DFT results

According to r2SCAN meta-GGA, wurtzite lithium fluoride (remark: the crystal is unstable) has an anodic limit vs. Li of 6.28 V.